Simulation summary

Laves phase Cu$_3$Mg$_2$Si, (10$\bar{1}$0) face, 12.9 Å slab; AM05; density of states within about 0.2 eV of the Fermi level: 0.287 states/eV per atom
TaC, (11-20) film, about 8 Å thick, with V for the outermost Ta; DFT-PBEsol (remark: doubtful); density of states within about 0.2 eV of the Fermi level: 0.403 states/eV per atom
W3GeSi5 [Fmm2], (010) surface, 20.7 Å film; r2SCAN+rVV10; density of states within about 0.2 eV of the Fermi level: 0.328 states/eV per atom
FeNi [R$\bar{3}$m, No. 166], (10$\bar{1}$0) face, 3.6 Å slab; DFT (LDA); density of states within about 0.2 eV of the Fermi level: 1.216 states/eV per atom; spin polarisation near the Fermi level: -70.21 %; largest spin moment on one atom: 2.953 μB
IrPtGeSi [Pmn2$_1$, No. 31], (100) face, 5.4 Å slab; DFT-PBE; density of states within about 0.2 eV of the Fermi level: 0.486 states/eV per atom
Hf2TiCN2 [Imm2]; DFT-PBE; density of states within about 0.2 eV of the Fermi level: 0.325 states/eV per atom
AlTi [P4/nmm, No. 129]; DFT (r2SCAN); density of states within about 0.2 eV of the Fermi level: 0.912 states/eV per atom; mean Fermi velocity: 2.585 10⁵ m/s
CoPtNi, (001) film, about 13 Å thick ({0001} on the underlying hexagonal axes), with Au for the outermost Pt; PW91; density of states within about 0.2 eV of the Fermi level: 1.294 states/eV per atom; spin polarisation near the Fermi level: -72.20 %; largest spin moment on one atom: 1.873 μB
SiC [Pmma, No. 51]; PBEsol+D3; density of states within about 0.2 eV of the Fermi level: 0.141 states/eV per atom
Ru$_2$NbTa [P2/m, No. 10], (100) face, 4.5 Å slab; DFT (r2SCAN); density of states within about 0.2 eV of the Fermi level: 0.751 states/eV per atom
fluorite-type Ga$_2$Au; DFT-PBE; density of states within about 0.2 eV of the Fermi level: 0.301 states/eV per atom; mean Fermi velocity: 11.75 10⁵ m/s
C40 TaSi$_2$, (0001) face, 6.5 Å slab; DFT (LDA); density of states within about 0.2 eV of the Fermi level: 0.804 states/eV per atom
L10 NiCu; DFT (r2SCAN) (remark: doubtful); density of states within about 0.2 eV of the Fermi level: 1.030 states/eV per atom
Mn$_2$CaPAs [P3m1, No. 156], (11$\bar{2}$0) face, 7.5 Å slab; DFT (r2SCAN); density of states within about 0.2 eV of the Fermi level: 0.578 states/eV per atom; spin polarisation near the Fermi level: -0.59 %; largest spin moment on one atom: 3.044 μB
orthorhombic PtSi [Pnma, No. 62]; revPBE; density of states within about 0.2 eV of the Fermi level: 0.221 states/eV per atom
Ti$_2$Hf [C2/m, No. 12], (100) face, 7.3 Å slab; BLYP; density of states within about 0.2 eV of the Fermi level: 1.753 states/eV per atom